First-principles data

At the HSE06 level, CuMoBa₂N [No. 123] (remark: doubtful: it includes the strain energy of another functional's geometry) shows an E_f of -0.01 eV/atom.
At the LDA level, RbLiZrF6 [P312] shows an average volume per atom of 15.9 Å^3/atom.
At the HISS level, Al₂Ir₃V [No. 123] shows a density of states within about 0.4 eV of the Fermi energy of 0.305 states/eV per atom.
At the DD-r²SCANH+SOC level, InLiCs₂Cl₆ [No. 164] (+1.5% uniaxial strain along [1-100], other dimensions held) shows a calculated E_gap of 7.19 eV.
At the OFR2 level, Lu₂AsBi [No. 166] shows an average volume per atom of 25.4 Å^3/atom.
According to PBEsol, ZrNi2Zn3 [P6/mmm] has a density of states within about 0.2 eV of the Fermi energy of 0.691 states/eV per atom, a polycrystalline shear modulus in the Voigt-Reuss-Hill approximation of 66.33 GPa, a polycrystalline Young's modulus (Hill) of 173.6 GPa, an elastic stiffness c11 of 237.7 GPa, an elastic stiffness c12 of 115.5 GPa and an elastic stiffness c13 of 97.76 GPa.
At the HISS level, HfTa [Fd-3m] (on the lattice of HfW) (remark: without LO-TO splitting) shows a maximum zone-center phonon frequency (no LO-TO splitting) of 172 cm⁻¹.
At the PBEsol level, ordered Cd₀.₂₅Zn₀.₇₅S₀.₅Se₀.₅ [No. 35] (remark: doubtful) shows a total (electronic + ionic) dielectric constant of 10.0.
At the r²SCAN+rVV10 level, nickel orthovanadate (Ni₃V₂O₈) [No. 2] shows an E_f of -1.90 eV/atom.
At the r²SCAN+SOC level, AuCu2VSe4 [P-42m] shows a reciprocal of the direction-averaged inverse hole effective mass of 0.520 m₀.
According to optB88-vdW, As2TeSeCl2 [P-1] has a bulk modulus B0 of 26 GPa.
According to mBEEF, ordered Ge₀.₅Si₂.₅C [No. 25] has an average volume per atom of 14.7 Å^3/atom.
At the PBEsol level, AgCuV₁₀ [No. 12] shows a bulk modulus B0 of 188 GPa.
According to PET-OMat-S (machine-learned potential), In₂STe₂ [No. 44] has an average volume per atom of 35.1 Å^3/atom.
At the HSE06 level, La2PtCuZn4 [Amm2] shows a calculated E_gap of 0.00 eV.
At the HSE06 level, Au₈FeMnSc₂ [No. 139] shows a calculated E_gap of 0.00 eV.